Simulation summary

formula & theory & remark & result & experimental value \\
\hline
orthorhombic CaSc2O4(001) on a cubic LaAlO3(110) substrate & r2SCAN+rVV10 with HSE06 band edges & - & valence-band offset (film minus the substrate) 0.06 eV; conduction-band offset (film minus the substrate) 0.38 eV & - \\
film of AuMo on ZrO2 & r²SCAN & a learned potential made the glass & workfunction of the detached gate metal 4.476 eV; unrelaxed interfacial separation energy per unit area 1.353 J m-2 & - \\
film of hexagonal WS2(0001) on hexagonal SrP(10-10) & r2SCAN+rVV10 & - & interfacial work of separation 0.70 J m-2; minimum interfacial distance 2.97 Å; interfacial dipole energy 1.67 eV & - \\
In0.3125Al0.6875As0.6875Sb0.3125/Al0.625Ga0.375As0.625Sb0.375 heterojunction, (001) orientation, at the in-plane lattice constant of InP & HSE06 with spin–orbit coupling & - & conduction-band offset (second layer minus the first layer) 0.081 eV; valence-band offset (first layer minus the second layer) 0.001 eV; theoretical Eg(first layer) 1.458 eV; theoretical Eg(second layer) 1.539 eV & - \\
film of X1-La2SiO5(100) on tetragonal WSi2(001) & r2SCAN+rVV10 & an idealized interface; this method failed its lab check & inverse interface capacitance 1/Ci (ions frozen) -0.6 m²/F; additional equivalent oxide thickness (EOT) with clamped ions -0.2 Å & - \\
film of hexagonal YCuO2(10-10) on orthorhombic Au2O3(100) & r2SCAN+rVV10 & - & interfacial work of separation 1.50 J m-2; minimum interfacial distance 1.83 Å; interfacial dipole energy -0.83 eV & - \\
trigonal Tm2O2S(0001) on an orthorhombic InOF(011) substrate & r2SCAN+rVV10 with HSE06 band edges & 4f levels left out & valence-band offset (film minus the substrate) 1.42 eV; conduction-band offset (film minus the substrate) 2.41 eV & - \\
P63/mmc Be(10-10) on P43212 ZnP2(001) & r2SCAN+rVV10 & - & minimum interfacial distance 2.13 Å; interfacial dipole energy 0.30 eV & - \\
P42/mnm TaO2(110) on R-3m KPrS2(0001) & r2SCAN+rVV10 with HSE06 band edges & this method failed a lab check: a barrier's change between two metals on one substrate; 4f levels left out & Schottky barrier to the conduction band 2.75 eV; Schottky barrier to the valence band 0.32 eV & - \\
BaTiO3/Ba0.5Sr0.5TiO3 on SrTiO3(001) & a dielectric-dependent hybrid with spin–orbit coupling & this method failed a lab check: barrier for electrons & conduction-band offset (second layer minus the first layer) 0.080 eV & - \\
TaN on GaN(10-10) & r2SCAN with HSE06 band edges & this method failed its lab check & Schottky barrier to the conduction band 0.14 eV; Schottky barrier to the valence band 3.01 eV & TaN on GaN: Schottky barrier for electrons 0.7 eV (approximate value) \\
cubic K2PdCl6(100) on an orthorhombic CaSc2O4(001) substrate & r2SCAN+rVV10 with HSE06 band edges & - & valence-band offset (film minus the substrate) -0.43 eV; conduction-band offset (film minus the substrate) -3.49 eV & - \\
film of crystalline Ni3Tc on HfO2, interfacial oxygen 4.5 nm⁻² & r2SCAN with HSE06 band edges & a learned potential made the glass; doubtful & Schottky barrier to the valence band 2.946 eV & - \\
amorphous Al0.5Ti0.5O1.5N0.17 on GaN & r²SCAN & a learned potential made the glass & gate dielectric density 3.185 g/cc; relative permittivity of the insulating film at optical frequencies 3.924 & - \\
Fm-3m CaSe(100) on I-42d CdGeAs2(100) & r2SCAN+rVV10 with HSE06 band edges & - & valence-band offset (film minus the substrate) -1.14 eV; conduction-band offset (film minus the substrate) 1.25 eV & - \\
diamond-type C(001)–CoAl(110) interface & r2SCAN+rVV10 & - & interface distance d_int 1.81 Å & - \\